{"formula": "cyclo[C(CH2CH3)CHCH(O)CHCHCH](ads) on Mo(111)", "xc": "RPBE//rev-vdW-DF2", "remark": "the same calculation in rev-vdW-DF2 missed its lab check", "formation energy taking CH4(g), H2O(g) and H2(g) as reference states [eV]": 8.51}
{"formula": "N on O's site in amorphous In-Ga oxide (In:Ga = 3:1)", "case": "at an O site originally bonded to Ga at 1.97 Å, In at 2.12 Å, In at 2.19 Å, In at 2.32 Å, Fermi level at the conduction band minimum, against ½N2 and ½O2", "xc": "DD-PBE0", "remark": "a learned potential made the glass; not checked against measurements, and a related check on crystals missed; a single hole may be bound too weakly; one site in one model", "formation energy in charge state 0 [eV]": 4.93}
{"formula": "Al(C2H5) on the Al-terminated (110) surface of Al3Ti", "xc": "r2SCAN+rVV10//rev-vdW-DF2", "remark": "the same calculation in rev-vdW-DF2 missed its lab check", "E_f [reference phases: Al(s), CH4(g), H2(g)] [eV]": 0.84}
{"formula": "CH3CH2CHC on the Si-terminated (110) surface of Mo3Si", "xc": "r2SCAN+rVV10//rev-vdW-DF2", "remark": "the same calculation in rev-vdW-DF2 missed its lab check", "formation energy referenced to gas-phase CH4 and H2 [eV]": 3.65}
{"formula": "SiI2OC(CH3)(CHC(CH3)(O)) adsorbed on Si-terminated MnP-type RhSi(011) (axes b < a < c)", "xc": "rev-vdW-DF2", "remark": "this method missed its lab check", "formation energy, gas references CH4, H2O, SiH4, HI and H2 [eV]": 0.07}
{"formula": "surface-bound AlCl3I on aluminum-terminated θ-CuAl2(001)", "xc": "r2SCAN+rVV10//rev-vdW-DF2", "remark": "the same calculation in rev-vdW-DF2 missed its lab check; some starts fell apart, so it may be short-lived", "formation energy taking Al(s), HCl(g), HI(g) and H2(g) as the reference states [eV]": -6.59}
{"formula": "interstitial O in amorphous In-Zn-O with an In/Zn atomic ratio of 1/1", "case": "site that forms a peroxide in charge state 0, with one O bonded to Zn at 2.12 Å and In at 2.19 Å and the other to In at 2.25, 2.34 and 2.55 Å, EF at the CBM, relative to ½O2", "xc": "DD-PBE0", "remark": "a learned potential made the glass; not checked against measurements, and a related check on crystals missed; one site in one model", "formation energy in charge state 0 [eV]": 0.66}
{"formula": "CHC(C)C adsorbed on Ru(10-15)", "xc": "r2SCAN+rVV10//rev-vdW-DF2", "remark": "the same calculation in rev-vdW-DF2 missed its lab check", "formation energy referenced to gas-phase CH4 and H2 [eV]": 5.61}